First-principles data

We ran DFT-PBE on the (111) surface of CaLa3 [Pm-3m] and found that its E_vac − EF is 3.05 eV.
When the (0001) surface of La2Ir3Ge [R-3m] is calculated with DFT-r2SCAN, the E_vac − EF is 2.39 eV.
When the (001) surface of CsZn2As2 [I4/mmm] is calculated with r2SCAN+rVV10, the E_vac − EF is 1.66 eV.
We ran DFT-PBE on the (110) face of tetragonal WSi₂ and found that its E_vac − EF is 4.30 eV. In the lab, WSi2 (I4/mmm) shows a work function of 4.7 eV (300 K).
We ran r2SCAN+rVV10 on the (001) surface of La3YSb2 [P-4m2] and found that its E_vac − EF is 2.36 eV.
When the (100) surface of YThH4 [P4/mmm] is calculated with r2SCAN+rVV10, the E_vac − EF is 2.64 eV.
We ran DFT-r2SCAN on the (0001) face of hexagonal Hf₄CS [P6̄m2, #187] and found that its E_vac − EF is 5.05 eV.
We ran DFT-PBE on the (001) face of tetragonal SrCo₂Ge₂ [I4/mmm, #139] (no spin) and found that its E_vac − EF is 1.70 eV.